Simulation summary

1. HfNiSi2 [Pmn21]: LDA (VWN) N(E) within ~0.2 eV of EF 0.284 states/eV per atom
2. ThTi2O6 [C2/m], +2% uniaxial strain along [001]: HSE03 computed lowest direct bandgap 4.664 eV
3. HfNbS4, sheet: PBEsol a 3.436 angstrom, b-axis length 5.988 angstrom, mean NN distance 2.478 angstrom, z_max − z_min of the atomic positions 3.014 angstrom, shortest Nb–neighbor distance in the first coordination shell 2.467 angstrom, longest Nb bond length in the first coordination shell 2.476 angstrom
4. thulium monophosphide [Fm-3m]: PBEsol (remark: not the ground state; without LO-TO splitting) highest-frequency Γ mode without LO–TO splitting 249 1/cm